crystal & space group & case & theory & remark & result \\
\hline
rhombohedral AlBNP & R3m & neutral boron monovacancy (V(B)), 64-atom cell & r2SCAN+D3(BJ) & doubtful: the moment doesn't fit the electron count, so bands are partly filled on this k-mesh & total spin moment m_s of the cell 0.778 Bohr magnetons; maximum spin magnetic moment on a single atom 0.094 Bohr magnetons \\
tetragonal RbMg4P2As & P4/mmm & neutral magnesium monovacancy (V(Mg)), 32-atom cell & TPSS & doubtful: the moment doesn't fit the electron count, so bands are partly filled on this k-mesh & total spin moment m_s of the cell 1.774 Bohr magnetons; maximum spin magnetic moment on a single atom 0.247 Bohr magnetons \\
rhombohedral KNbO3 & R3m & Sc substituting for Nb, 1 in 7 & AM05 & doubtful & total spin moment m_s of the cell 1.958 Bohr magnetons \\
Cd6S4SeTe & R3 & In substituting for Cd (next to 3 S and 1 Se), 1 in 12 & r2SCAN+D3(BJ) & doubtful: the moment doesn't fit the electron count, so bands are partly filled on this k-mesh & total spin moment m_s of the cell 0.778 Bohr magnetons; maximum spin magnetic moment on a single atom 0.198 Bohr magnetons \\
monoclinic MgMoF5 & C2/c & neutral magnesium-on-molybdenum antisite defect (Mg(Mo)), 28-atom cell & r2SCAN & not the ground state & total spin moment m_s of the cell 8 Bohr magnetons; maximum spin magnetic moment on a single atom 1.927 Bohr magnetons \\
rhombohedral Cs4HgP2 & R-3m & neutral phosphorus-on-mercury antisite defect (P(Hg)), 28-atom cell & PBEsol & - & total spin moment m_s of the cell 1 Bohr magnetons; maximum spin magnetic moment on a single atom 0.157 Bohr magnetons \\
monoclinic Zn7S5Te2 & Cm & neutral zinc monovacancy (V(Zn)) (site 3 of 7), 28-atom cell & optB88-vdW & doubtful: the moment doesn't fit the electron count, so bands are partly filled on this k-mesh & total spin moment m_s of the cell 0.837 Bohr magnetons; maximum spin magnetic moment on a single atom 0.287 Bohr magnetons \\
La3LuO6 & Pm & neutral La vacancy (site 2 of 3), 30-atom cell & r2SCAN & doubtful & total spin moment m_s of the cell 3 Bohr magnetons \\
trigonal Mg2Cd3ZnS6 & P3m1 & copper dopant on a cadmium site (Cu(Cd)) (site 1 of 3), 1 in 12 & r2SCAN & doubtful: the moment doesn't fit the electron count, so bands are partly filled on this k-mesh & total spin moment m_s of the cell 0.782 Bohr magnetons; maximum spin magnetic moment on a single atom 0.358 Bohr magnetons \\
rhombohedral PdNiF6 & R-3 & cobalt dopant on a nickel site (Co(Ni)), 1 in 4 & PBEsol & - & total spin moment m_s of the cell 9 Bohr magnetons; maximum spin magnetic moment on a single atom 2.609 Bohr magnetons \\
GdNbO4 & C2/c & H substituting for O (4-fold site), 12.5% H & PBEsol & - & total spin moment m_s of the cell 13 Bohr magnetons; maximum spin magnetic moment on a single atom 6.803 Bohr magnetons \\
TiPd2Zn3 & P4mm & Li substituting for Zn (next to 5 Pd, 1 Ti and 8 Zn), 1 in 12 & PBEsol & doubtful & total spin moment m_s of the cell 2.394 Bohr magnetons \\
cubic Ba2IrCuO6 & Fm-3m & cobalt dopant on a copper site (Co(Cu)), 1 in 4 & r2SCAN & doubtful & total spin moment m_s of the cell 18 Bohr magnetons; maximum spin magnetic moment on a single atom 2.846 Bohr magnetons \\
cubic NaHgPbSb & F-43m & bismuth dopant on a lead site (Bi(Pb)), 25% Bi & LDA & doubtful: the moment doesn't fit the electron count, so bands are partly filled on this k-mesh & total spin moment m_s of the cell 0.683 Bohr magnetons; maximum spin magnetic moment on a single atom 0.027 Bohr magnetons \\
zinc-blende BeSe & F-43m & Au substituting for Be, 1 in 27 & HSE06 & doubtful & total spin moment m_s of the cell 1 Bohr magnetons \\
monoclinic InAl2P2As & Cm & neutral aluminum monovacancy (V(Al)) (next to 2 As and 2 P), 36-atom cell & r2SCAN & - & total spin moment m_s of the cell 2.999 Bohr magnetons; maximum spin magnetic moment on a single atom 0.403 Bohr magnetons \\
scheelite-type barium molybdate(VI) & - & gallium dopant on a molybdenum site (Ga(Mo)), 12.5% Ga & PBEsol & - & total spin moment m_s of the cell 3 Bohr magnetons; maximum spin magnetic moment on a single atom 0.588 Bohr magnetons \\
trigonal nickel(II) perrhenate & P-3m1 & neutral rhenium monovacancy (V(Re)), 33-atom cell & r2SCAN+rVV10 & - & total spin moment m_s of the cell 7 Bohr magnetons; maximum spin magnetic moment on a single atom 1.711 Bohr magnetons \\
monoclinic MgCd4S5 & Cm & phosphorus dopant on a sulfur site (P(S)) (site 2 of 5), 1 in 15 & PBEsol & doubtful & total spin moment m_s of the cell 1 Bohr magnetons \\
triclinic Ba2Se3S & P1 & phosphorus dopant on a selenium site (P(Se)) (site 2 of 3), 1 in 18 & r2SCAN+D4 & - & total spin moment m_s of the cell 1 Bohr magnetons; maximum spin magnetic moment on a single atom 0.297 Bohr magnetons \\
rhombohedral InGa3Al4P8 & R3m & neutral phosphorus monovacancy (V(P)) (site 8 of 8), 48-atom cell & LDA & doubtful & total spin moment m_s of the cell 0.001 Bohr magnetons; maximum spin magnetic moment on a single atom 0.000 Bohr magnetons \\
CoPt3 & P-6m2 & Mn substituting for Co, 1 in 9 & HSE06 & doubtful & total spin moment m_s of the cell 28.45 Bohr magnetons \\
β-mercuric sulfide & - & cobalt dopant on a mercury site (Co(Hg)), 1 in 16 & vdW-DF-cx & - & total spin moment m_s of the cell 2.968 Bohr magnetons; maximum spin magnetic moment on a single atom 2.247 Bohr magnetons \\
Ga7P2As3Sb2 & P1 & neutral As vacancy (site 3 of 3), 28-atom cell & PBEsol & doubtful & total spin moment m_s of the cell 0.330 Bohr magnetons; maximum spin magnetic moment on a single atom 0.060 Bohr magnetons \\